Simulation summary

| Formula | Space group | Theory | Volume [Å³/atom] |
|---|---|---|---|
| cubic aluminum phosphide | - | PBEsol | 20.5 |
| monoclinic InGaAl2O6 | Cm, #8 | PBE | 11.2 |